At the PBEsol on HSE06 geometries level, an oxygen–zirconium divacancy (VO–VZr) in ordered Hf$_{0.5}$Zr$_{0.5}$O$_2$ (Pc, monoclinic) (polar orthorhombic phase, Hf and Zr in alternate (001) planes, charge -1, spin 1/2, on the O site with 1 Hf and 2 Zr at a mean 2.11 Å, about C1 symmetry, nucleus: Hf with 7 O at 2.09 to 2.23 Å, 2.09 Å from the atom with the most spin) (remark: this charge is never the stable one) shows a net spin within the atom's Voronoi cell of -0.004 electrons.
At the PBEsol on HSE06 geometries level, a Mg-for-Si substitution (MgSi) in beta-silicon nitride (P6$_3$/m, hexagonal) (charge -1, spin 1/2, about Cs symmetry, nucleus: Si with 4 N at 1.73 to 1.74 Å, 3.34 Å from the atom with the most spin, mean of 4 alike) shows a net spin within the atom's Voronoi cell of 0.001 electrons.
At the DD-PBE0 on HSE06 geometries level, substitutional Mn (MnSi) in silicon (charge 0, spin 3/2, about C3v symmetry, nucleus: Si with 3 Si at 2.33 to 2.34 Å and 1 Mn at 2.42 Å, 2.42 Å from the atom with the most spin) (remark: may be spin-contaminated) shows a net spin within the atom's Voronoi cell of 0.033 electrons.
According to PBEsol on HSE06 geometries, Al on Hf's site next to interstitial H in monoclinic HfO2 (P21/c) (charge -1, spin 1/2, about C1 symmetry, nucleus: Hf with 7 O at 2.05 to 2.36 Å and 1 H at 2.56 Å, with the most spin) (remark: this charge is never the stable one) has a net spin within the atom's Voronoi cell of 0.221 electrons.